{"compound": "chalcopyrite AIS", "system": "substitutional selenium impurity at the indium site (Se(In)), substituted fraction x = 1/8", "method": "r²SCAN", "total magnetization of the cell [μ_B]": 1, "largest local spin magnetic moment μ_spin [μ_B]": 0.244}
{"compound": "Mg2SiO4", "space_group": "I41/amd", "system": "Nb substituting for Mg, 1 in 8", "method": "SCAN", "total magnetization of the cell [μ_B]": 3, "largest local spin magnetic moment μ_spin [μ_B]": 2.044}
{"compound": "Mg2GeO4", "space_group": "Fd-3m", "system": "Pd substituting for Ge, 1 in 8", "method": "MS-B86bl", "total magnetization of the cell [μ_B]": 2, "largest local spin magnetic moment μ_spin [μ_B]": 1.063}
{"compound": "MnVP2O8F2", "space_group": "P-1", "system": "neutral oxygen vacancy (Vac(O)) (site 1 of 4), 28-site supercell", "method": "LDA+U", "total magnetization of the cell [μ_B]": 10, "largest local spin magnetic moment μ_spin [μ_B]": 3.738}
{"compound": "ErAgW2O8", "space_group": "C2/m", "system": "Mo substituting for W (4-fold site), 1 in 4", "method": "GGA-PBEsol", "total magnetization of the cell [μ_B]": 6, "largest local spin magnetic moment μ_spin [μ_B]": 2.885}
{"compound": "WMoNi2", "space_group": "P4/mmm", "system": "substitutional iron impurity at the tungsten site (Fe(W)), substituted fraction x = 1/8", "method": "GGA-PBEsol", "remark": "doubtful", "total magnetization of the cell [μ_B]": 2.51}
{"compound": "MnAuO3", "space_group": "P-1", "system": "substitutional hydrogen impurity at the oxygen site (H(O)) (next to 1 Au and 2 Mn), substituted fraction x = 1/18", "method": "WC", "remark": "not the ground state", "total magnetization of the cell [μ_B]": 25, "largest local spin magnetic moment μ_spin [μ_B]": 4.301}
{"compound": "TiO2-II", "space_group": "Pbcn", "system": "Na substituting for Ti, 1 in 8", "method": "r²SCAN", "total magnetization of the cell [μ_B]": 3, "largest local spin magnetic moment μ_spin [μ_B]": 0.748}
{"compound": "Zn2Si3O8", "space_group": "C2/m", "system": "substitutional nitrogen impurity at the oxygen site (N(O)) (site 1 of 4), substituted fraction x = 1/24", "method": "GGA-PBEsol", "total magnetization of the cell [μ_B]": 1, "largest local spin magnetic moment μ_spin [μ_B]": 0.609}
{"compound": "La2NiO4", "space_group": "Cmce", "system": "substitutional barium impurity at the lanthanum site (Ba(La)), 12.5% Ba substitution", "method": "PBE0", "total magnetization of the cell [μ_B]": 7, "largest local spin magnetic moment μ_spin [μ_B]": 1.619}
{"compound": "cubic magnesium fluorozirconate", "system": "substitutional niobium impurity at the zirconium site (Nb(Zr)), substituted fraction x = 1/4", "method": "r²SCAN", "total magnetization of the cell [μ_B]": 1}
{"compound": "Sr3VSi2O8", "space_group": "P-3m1", "system": "substitutional tin impurity at the silicon site (Sn(Si)), substituted fraction x = 1/6", "method": "BEEF-vdW", "total magnetization of the cell [μ_B]": 8.999, "largest local spin magnetic moment μ_spin [μ_B]": 2.568}